First-principles data

Cu4Zr3Si2 (P31m), neutral Vac_Si, 27-atom supercell, referenced to the pure elements
functional: PET-OMAD-S (machine-learned potential)
formation energy: 3.26 eV

WSe2, 2D slab
functional: DFT (LDA)
length of lattice vector a: 3.235 angstrom
b-axis length: 5.832 angstrom
mean nearest-neighbor separation: 2.519 angstrom
vertical height h between the lowest and highest atoms: 3.741 angstrom
mean bond length at the Se site for 3-fold coordination: 2.544 angstrom